| Crystal | Symmetry | Case | Method | Remark | Result |
|---|---|---|---|---|---|
| Ge2PbC3 | P3m1 | -0.75% uniaxial strain along [0001] | TPSS | - | density of states within about 0.2 eV of the Fermi level 0.154 states/eV per atom |
| ThCo2 | P6/mmm | - | r2SCAN+rVV10 | doubtful: the average over energy may be far from the value at the Fermi level itself, and can even change the other way | density of states within about 0.2 eV of the Fermi level 1.204 states/eV per atom |
| GaAlNAs | P3m1 | - | PBE | - | density of states within about 0.2 eV of the Fermi level 0.144 states/eV per atom; mean Fermi velocity 4.063 10⁵ m/s |
| AuGaO2 | P4mm | - | MS2 | - | density of states within about 0.2 eV of the Fermi level 0.408 states/eV per atom; mean Fermi velocity 6.196 10⁵ m/s |